First-principles data

At the r²SCAN level, InAgMgSeS2 (Cm, No. 8) shows a mean distance from Se to its 4 nearest neighbours of 2.593 Å and a mean distance from S to its 4 nearest neighbours of 2.507 Å.

At the DFT-LDA level, the GaZn2NO2(100) surface (Cmc2_1, No. 36) (slab thickness = 14.4 Å) shows an electron affinity of 4.61 eV.